Computed values

Bi2PtSr6 [P-62m], neutral Pt-on-Bi antisite, 27 atoms/cell by HSE → D(E) averaged from about 0.4 eV below to about 0.4 eV above E_F 0.476 states/eV per atom
TaNbVW [F-43m], (110) surface, 11.2 Å film by HSE (remark: doubtful: it includes the strain energy of another functional's geometry) → specific surface energy 2.76 J m-2
CoNi2CuAl4 [R-3m], Ag substituting for Ni, 1 in 8 by HSE → D(E) averaged from about 0.4 eV below to about 0.4 eV above E_F 0.278 states/eV per atom
InNb2Ti2 [C2/m], (110)-oriented surface, 12.7 Å slab by HSE → WF 3.63 eV